{"formula": "tetragonal RuNbN₂", "sg": "I4₁/amd", "xc": "PBE", "average DOS within approximately ±0.2 eV of the Fermi level [states/eV per atom]": 0.639}
{"formula": "hexagonal HfTaN₂", "sg": "P-6m2", "case": "+1.5% uniaxial strain along [0001]", "xc": "RPBE+SOC", "average DOS within approximately ±0.2 eV of the Fermi level [states/eV per atom]": 0.298, "Fermi-surface average of vF [10⁵ m/s]": 4.999}
{"formula": "orthorhombic VNbO₄", "sg": "Cmmm", "xc": "PBE+U", "average DOS within approximately ±0.2 eV of the Fermi level [states/eV per atom]": 0.334, "spin polarization ratio near the Fermi energy [%]": 75.13, "largest atomic spin magnetic moment [μB]": 1.704}
{"formula": "trigonal TiWSi", "sg": "P3m1", "xc": "PBE", "average DOS within approximately ±0.2 eV of the Fermi level [states/eV per atom]": 0.579, "Fermi-surface average of vF [10⁵ m/s]": 2.136}